Calculated properties

hexagonal HfTiGe in P-62m, #189 by BEEF-vdW -> electronic density of states near the Fermi level (within about 0.2 eV) 0.541 states/eV per atom
tetragonal Mg3AuZn2 in P4/mmm, #123, (110) slab, 4.7 Å film by WC (remark: doubtful) -> electronic density of states near the Fermi level (within about 0.2 eV) 0.407 states/eV per atom
tetragonal Pt2AuZn3 in P4/mmm, #123, (110) slab, 8.0 Å film by HSE06 (remark: doubtful) -> electronic density of states near the Fermi level (within about 0.2 eV) 0.264 states/eV per atom
Sc3Rh4Cu in R-3m by GGA-PBEsol -> electronic density of states near the Fermi level (within about 0.2 eV) 0.407 states/eV per atom, G_Hill 52.75 GPa, VRH-averaged elastic modulus E 142.9 GPa, elastic stiffness constant C11 245.8 GPa, elastic stiffness constant C12 134.8 GPa, elastic stiffness constant C13 111.7 GPa
tetragonal RbCuFCl2 in I4/mcm, #140, (100) slab, 10.9 Å film by HSE12s (remark: doubtful: the k-mesh, or the interpolation on it, may be too coarse) -> electronic density of states near the Fermi level (within about 0.2 eV) 0.182 states/eV per atom
tetragonal TaMoN in P4/nmm, #129 by optB88-vdW -> electronic density of states near the Fermi level (within about 0.2 eV) 0.276 states/eV per atom
trigonal BaLaPd2P2 in P-3m1, #164 by GGA-PBEsol -> electronic density of states near the Fermi level (within about 0.2 eV) 0.261 states/eV per atom
monoclinic Sc2NO in C2/c, #15, (001) slab, 8.9 Å film by GGA-PBEsol -> electronic density of states near the Fermi level (within about 0.2 eV) 0.257 states/eV per atom
rhombohedral Hf2TaSe6 in R-3, #148 by vdW-DF-C09 -> electronic density of states near the Fermi level (within about 0.2 eV) 0.424 states/eV per atom
monoclinic Fe2Co3Ni2 in C2/m, #12, (100) slab, 3.8 Å film by GGA-PBEsol -> electronic density of states near the Fermi level (within about 0.2 eV) 1.239 states/eV per atom, spin polarisation in the vicinity of the Fermi level -74.56 %, largest on-site spin moment 2.972 Bohr magnetons
tetragonal Rh2ZnIn5 in P42/m, #84, (001) slab, 7.1 Å film by vdW-DF3-opt2 -> electronic density of states near the Fermi level (within about 0.2 eV) 0.573 states/eV per atom
Sc4RhNi2 in R-3m by r²SCAN -> electronic density of states near the Fermi level (within about 0.2 eV) 0.512 states/eV per atom
hexagonal ScZrIn in P63/mmc, #194 by r²SCAN (remark: doubtful: the cells may differ in a second way, such as a distortion that only some of them made, so their differences needn't come from the stated change) -> electronic density of states near the Fermi level (within about 0.2 eV) 1.343 states/eV per atom
rhombohedral SrCa2Zn2Si2 in R-3m, #166, (11-20) slab, 10.4 Å film by GGA-PBEsol -> electronic density of states near the Fermi level (within about 0.2 eV) 0.628 states/eV per atom
cubic MgPtAs in F-43m, #216, (110) slab, 8.6 Å film by LDA -> electronic density of states near the Fermi level (within about 0.2 eV) 0.379 states/eV per atom
tetragonal Au4Cu in I4/mmm, #139 by HSE06 -> electronic density of states near the Fermi level (within about 0.2 eV) 0.251 states/eV per atom